Simulation summary

r2SCAN+rVV10 run on Hf7SiO16 [P1, No. 1] finished: magnetization M = 0.00 μB/atom
r²SCAN run on Mn2Ru4GaGe [R-3m, No. 166] finished: crystallographic density D_x = 10.28 g/cm3, decomposition energy (negative if stable) = -11 meV atom⁻¹, cohesion energy = 5.15 eV/atom, DOS(E_F) = 0.53 per eV per atom
r²SCAN run on Y2Zn3Ge(011) [Pmc21, No. 26] (remark: on the Ge side of (011), next to Y and Zn) finished: dissociation barrier of adsorbed N2 (r2SCAN) = 0.07 eV
HSE06 run on TlAg16Ga7B8Se32 [I-4, No. 82] finished: calculated band gap = 1.71 eV
r²SCAN run on CrZrVTe4 [Cm] (remark: the magnetic order is undecided) finished: largest atom-resolved magnetic moment = 3.57 μ_B, magnetization = 0.00 T, abs((N_↑ − N_↓)/(N_↑ + N_↓)) at E_F = 0.00 %, energy change from FM to the most stable non-FM ordering = -3 meV per magnetic atom
r2SCAN+rVV10 (on a learned potential's structures, which DFT didn't relax again where its forces were small, with any size correction from that potential's own relaxations) run on Na2PbI4 [Cmmm, No. 65] finished: migration energy for vacancy-mediated I diffusion along the most favorable pathway = 0.72 eV
Slack's formula on r2SCAN+rVV10's elastic constants run on MgTe [F-43m] finished: phonon thermal conductivity at T = 300 K (Slack model) = 2.5 W/mK
r²SCAN run on Cu13Ge2(310) [C2/m, No. 12] finished: surface energy = 1.39 J/m^2